With DFT-r2SCAN, we obtain for Na2MnUN4 [P2/m, No. 10] a nearest neighbours (Mn–N) of 2.01 Å, a nearest neighbours (U–N) of 2.10 Å and a nearest neighbours (Na–N) of 2.46 Å. Calculations on In4Sn3O12 [P-1, No. 2] with DFT-r2SCAN yield a bulk over shear modulus of 2.61, a longitudinal sound speed of 6.16 km/s, a transverse sound speed of 3.10 km/s, a mean sound speed of 3.48 km/s, a Debye temperature of 450 K and a minimum lattice thermal conductivity of 1.3 W/(m K).